crystal & space group & system & method & result \\
\hline
ZnK4Sb2 & #166 & - & PBEsol & lowest optical phonon frequency at Γ (imaginary shown as negative) 25.15 cm-1 \\
Zn$_7$S$_6$Te & P1 & chlorine replacing sulfur (Cl$_{\mathrm{S}}$) (site 5 of 6), 1/12 substitution & HSE06 & theoretical largest spacing between adjacent energy levels near the Fermi level 1.703 eV; theoretical E$_{gap}$ (HOMO-LUMO) 0.000 eV \\